Computed values

We ran r2SCAN+D3(BJ)-ATM on the point defect V_Ga^{0} (site 3 of 3) in Ga3Al4P4As3 (R3m) (relative to the pure elements, supercell of 42 atoms) (remark: doubtful) and found that its formation energy E_f is 4.05 eV. When a neutral Ni vacancy in CoNi2AgAl4 (P4/mmm) (32-atom cell) is calculated with PBEsol, the D(E) averaged from about 0.4 eV below to about 0.4 eV above E_F is 0.463 states/eV per atom, the spin polarization near the Fermi level is -4.42 %, the total magnetic moment per cell is 1.309 μ_B and the highest spin magnetic moment among all atomic sites is 0.312 μ_B.